DFT results

Within r2SCAN meta-GGA, Ta5CrMn4 in P4/mmm, #123 is found to have an enthalpy of formation of -0.09 eV per atom.

Cs2U3(HPO3)4(PO4)2 in C2/m, #12 was studied in r2SCAN+U, where its total magnetic moment per atom equals 0.17 μB per atom.

Cu2MnS3 in C2/m was studied in r2SCAN meta-GGA, where its V_zz at the Mn nucleus equals -1.77 ×10²¹ V/m², its EFG asymmetry parameter η at the Mn site equals 0.48, its absolute value of the nuclear quadrupole coupling constant of manganese equals 14.1 MHz and its highest-frequency Mn NQR line equals 4.07 MHz.

The 121Sb Mössbauer effect in NaSbTe2 in R-3m, #166 was studied in r2SCAN+rVV10, where its isomer shift at Sb nuclei (InSb standard) equals -7.21 mm/s, its Sb quadrupole interaction eQV_zz equals -0.75 mm/s, its V_zz at the Sb nucleus equals 1.72 ×10²¹ V/m² and its EFG asymmetry parameter η at the Sb site equals 0.00.

RbAcVS4 in P21/m, #11 was studied in r2SCAN+rVV10, where its hole effective mass m_h* at 6° from [100] equals 2.1 mₑ, its m*_h,b equals 18 mₑ and its hole effective mass at 6° from the c* axis equals 22 mₑ.

Ni6RhPt in P4/mmm, #123 was studied in r2SCAN meta-GGA, where its magnitude of m_s(Ni) with SOC equals 0.95 Bohr magnetons, its magnitude of m_s(Rh) with SOC equals 0.88 Bohr magnetons, its magnitude of m_s(Pt) with SOC equals 0.34 Bohr magnetons and its total spin magnetic moment with spin-orbit coupling equals 6.47 μB per formula unit.

K8OI3Br3 in R-3m, #166 was studied in r2SCAN+rVV10 shifted to the HSE06 gap, where its static index of refraction (electronic only) equals 1.60, its ε_∞ equals 2.57, its refractive index at a wavelength of 589 nm equals 1.63, its Δn(λ → ∞) equals 0.007, its Δn at 589 nm equals 0.008 and its ν_d equals 28.

Within r2SCAN meta-GGA, Y3PdAgAuIn3 in P-6, #174 is found to have a Fermi-level DOS including spin-orbit effects of 0.38 per eV per atom.

PbAl2S4 in Cccm was studied in r2SCAN meta-GGA, where its enthalpy of formation equals -1.12 eV per atom.

MnNi12Si3 in P4/mmm was studied in r2SCAN meta-GGA, where its site-projected magnetic moment of Mn equals 3.57 Bohr magnetons.

Within r2SCAN meta-GGA, CaAu2Sn in Fm-3m, #225 is found to have an unscreened free-electron (Drude) plasma energy of 6.12 eV, a ħω of the lowest plasmon of 11.64 eV, a −ε_1/ε_2 at 633 nm of 2.1, a total solar absorptance of an opaque surface of 23 %, a T_vis of a 10 nm film of 34 % and an avg. Im ε_inter for λ from 800 to 2500 nm of 56.

Within r2SCAN meta-GGA, Cu2O(SeO4) in C2/c is found to have a nearest-neighbour bond length d(Se–O) of 1.64 Å and a nearest-neighbour bond length d(Cu–O) of 1.92 Å.

Na4CoRh3O8 in R-3m, #166 was studied in r2SCAN+U, where its energy offset between the first and second valence bands equals 0.12 eV.

Within r2SCAN+rVV10, BaSnAs in P4/nmm, #129 is found to have an occupation n_5p per Ba atom of 6.0, an occupied Ba 5p band centre relative to E_F of -13.24 eV, an occupation n_5s per Sn atom of 1.6, an occupied Sn 5s band centre relative to E_F of -6.95 eV, an occupation n_5p per Sn atom of 2.5 and an occupation n_4s per As atom of 1.7.

Within r2SCAN meta-GGA, La2Ni4CuB4 in C2/m is found to have an intensity reflection coefficient at 450 nm of 47 %, an intensity reflection coefficient at 550 nm of 49 %, an intensity reflection coefficient at 633 nm of 51 % and an intensity reflection coefficient at 650 nm of 51 %.

Mn2Pd4Pt3 in C2/m, #12 was studied in r2SCAN meta-GGA, where its ω_p equals 3.00 eV, its root-mean-square Fermi velocity equals 2.45 ×10⁵ m/s, its interconnect figure of merit ρλ equals 17.0 ×10⁻¹⁶ Ω m², its minimum plasma frequency equals 2.78 eV, its ω_p,max equals 3.38 eV and its resistivity × MFP along the best axis equals 14.7 ×10⁻¹⁶ Ω m².

IrAsBr2 in P3m1 was studied in r2SCAN+rVV10, where its nearest-neighbour bond length d(As–Br) equals 2.32 Å, its nearest-neighbour bond length d(Ir–As) equals 2.39 Å and its nearest-neighbour bond length d(Ir–Br) equals 2.68 Å.

Within r2SCAN meta-GGA, La4Hf3O12 in P-1, #2 is found to have an average Bader charge of La of 2.14 e, an average Bader charge of Hf of 2.69 e and an average Bader charge of O of -1.39 e.

Within r2SCAN meta-GGA, PdAu2Zn in I4/mmm, #139 (remark: metallic, and in good metals electrons carry most of the heat) is found to have a bulk-to-shear modulus ratio of 5.74, a longitudinal speed of sound of 3.53 km/s, a speed of sound (transverse waves) of 1.33 km/s, a mean sound speed of 1.51 km/s, a Debye temperature T_D of 178 K and a minimal lattice thermal conductivity (k_min) of 0.54 W m-1 K-1.

Nb2RuPdSn2 in I-42d, #122 was studied in r2SCAN meta-GGA, where its bulk modulus equals 161 GPa.

CaWF6 in R-3, #148 was studied in r2SCAN+U, where its volume per atom equals 16.6 A^3/atom.

Sr3Au9Ge2 in Pnnm, #58 was studied in r2SCAN meta-GGA, where its partial DOS of Sr 4d states at E_F per eV and Sr atom equals 0.40, its partial DOS of Au 5d states at E_F per eV and Au atom equals 0.089, its partial DOS of Ge 4s states at E_F per eV and Ge atom equals 0.072 and its partial DOS of Ge 4p states at E_F per eV and Ge atom equals 0.62.

RbTl(SH)2 in I4/m was studied in HSE06 hybrid DFT, where its theoretical smallest valence-to-conduction band separation at the same k-point equals 2.79 eV, its theoretical band gap in the presence of spin-orbit coupling equals 2.54 eV and its theoretical spin-orbit-corrected direct band-gap energy equals 2.54 eV.

Within r2SCAN+rVV10, In2NpCl6 in P42/mnm, #136 is found to have an effective mass of holes in the a–b plane of 1.5 mₑ and a m_h* along c of 0.59 mₑ.